DFT results

When a (11-20)-oriented slab of Sc2SnN (roughly 10 angstroms thick, using the ordered phase's crystallographic axes, outermost scandium atoms replaced by lutetium) is calculated with DFT-PBEsol, the density of states within about 0.2 eV of the Fermi level is 0.462 states/eV per atom.